Computed values

| compound | system | theory | remark | BE(C 1s) relative to E_vac of the surface prior to adsorption (single-line experimental calibration) [eV] |
|---|---|---|---|---|
| OH-terminated α-cristobalite SiO₂(101) bearing 4.9 single Si–OH groups per square nanometer | C atom (in C8H8O2Ru; bonded to H, 2 C and Ru; one of 4 alike) of the adsorbed product of the step Ru(chd)(CO)3 → Ru(chd)(CO)2* + CO (chd = 1,3-cyclohexadiene), coverage 0.61 per nm² | PBEsol ΔSCF on r²SCAN+rVV10 geometries | its lab check passed, but had no case like this; the product may have lower forms | 289.96 |